Simulation summary

With time-dependent r2SCAN, we obtain for RhIr2 (Immm) an energy of the dominant peak in the electron energy-loss spectrum from time-dependent DFT of 34.2 eV. Calculations on hexagonal BSi (P6₃/mmc) with time-dependent r2SCAN yield an energy of the dominant peak in the electron energy-loss spectrum from time-dependent DFT of 21.0 eV.